Calculated properties

[PBEsol (partly with r2SCAN force constants) + T-matrix and Boltzmann transport] C [Fd-3m], interstitial F, charge +1, no free-carrier scattering, 1e20 defects/cm³ (remark: the same calculation in r2SCAN missed its lab check on dopants that give free carriers; from a small supercell, whose images affect the defect strongly; rough, as an atom is too loosely held to be harmonic): average inverse phonon lifetime due to defects at 4 THz = 0.25 ns⁻¹, average inverse phonon lifetime due to defects at 6 THz = 1.0 ns⁻¹, average inverse phonon lifetime due to defects at 8 THz = 5.4 ns⁻¹, average inverse phonon lifetime due to defects at 12 THz = 100 ns⁻¹, average inverse phonon lifetime due to defects at 16 THz = 72 ns⁻¹, average inverse phonon lifetime due to defects at 24 THz = 82 ns⁻¹
[PBEsol on HSE06 geometries] zinc-blende GaAs [F-43m], vacancy of Ga, charge 0, spin 3/2, about C3v symmetry, nucleus: Ga with 4 As at 2.45 to 2.47 Å, 4.63 Å from the atom with the most spin, mean of 6 alike (remark: not a gapped ground state in this method; the isotropic part lacks core polarization): ⁶⁹Ga isotropic hyperfine coupling = -1.42 MHz, Ga-69 dipolar hyperfine constant A_dip (A∥ = A_iso + 2A_dip) = 2.13 MHz